Computed values

the bismuth gallium indium selenide Bi2GaInSe6 [P-6m2] was studied in PBE (remark: doubtful), where its density of states within about 0.2 eV of the Fermi level equals 0.125 states/eV per atom.
Within MS2, ZrPbSi3Ge5 [P1] is found to have a density of states within about 0.2 eV of the Fermi level of 0.384 states/eV per atom.
Within PBE, the Ru-Co-Ni compound RuCo5Ni [Cm] (ε = +2.4% along [010], all other strain components zero) is found to have a density of states within about 0.2 eV of the Fermi level of 1.432 states/eV per atom, a spin polarisation near the Fermi level of -43.94 %, a largest spin moment on one atom of 1.830 μB, an energy relative to the unstrained cell of 7.151 meV/atom and a uniaxial stress, positive in tension of 7.949 GPa.
HfS2 [P-3m1] (on the lattice of PtS2) was studied in PBE+D3(BJ), where its density of states within about 0.2 eV of the Fermi level equals 0.090 states/eV per atom.
manganese [Fm-3m] (under an applied pressure of 6 GPa) was studied in r2SCAN, where its density of states within about 0.2 eV of the Fermi level equals 1.278 states/eV per atom and its mean Fermi velocity equals 4.438 10⁵ m/s.
the hafnium vanadium silicide HfV3Si4 [Pmm2] was studied in PBEsol, where its density of states within about 0.2 eV of the Fermi level equals 0.623 states/eV per atom.
Pt3SSe5 [P3m1] (+3% biaxial strain in the (0001) plane, other dimensions held) was studied in LDA+SOC, where its density of states within about 0.2 eV of the Fermi level equals 0.243 states/eV per atom.
Cu2PbNP [P4/mmm] (at 4 GPa) was studied in PBE, where its density of states within about 0.2 eV of the Fermi level equals 0.588 states/eV per atom.